Calculated properties

Within rMS-RPBEl, CGe₃Si₂ in P3m1 (at 8 GPa) is found to have a density of states within about 0.4 eV of the Fermi level of 0.122 states/eV per atom.
CdHg₂MgSe₄ in P-1 (under biaxial strain of +2.4% in the (010) plane, other dimensions fixed) was studied in HSE06, where its computed smallest direct gap equals 2.120 eV.
Within DD-PBE0, C₁₆H₁₂O₂Se₉ in P-1 is found to have a computed smallest direct gap of 2.511 eV.
Ag₂FeSc₆ in Amm2 was studied in MACE-MPA-0 (machine-learned potential) (remark: doubtful), where its volume equals 20.9 Å³/atom.